First-principles data

Crystal	Case	Functional	Remark	Result
bare Mo(110) surface	reaction C2H3O* → CH3* + CO* at a full inhibitor layer of acetic acid (bound by AcOH → C2H3O* + O* + ½ H2; 3.9 per nm²), A = 1.54 nm² per cell	RPBE//r2SCAN+rVV10	r2SCAN+rVV10 missed its lab check on layers' densities and losses; the products may lie far above their lowest places	reaction energy (to the adsorbed products) 1.06 eV
conversion of the ring species cyclo[C(CH$_2$CH$_3$)CH$_2$CH$_2$CH$_2$CH$_2$CH$_2$]* to cyclo[C(CH$_2$CH$_3$)CH$_2$CH$_2$CH$_2$CH$_2$CH]* with release of H* onto Ru(10$\bar{1}$1)	-	RPBE//rev-vdW-DF2	not checked against measurements	reaction energy (each species adsorbed separately) -0.45 eV